According to TASK, RbSnInBr4Cl2 in C2, No. 5 (-0.8% isotropic strain within the (001) plane) has a calculated band gap of 3.2 eV.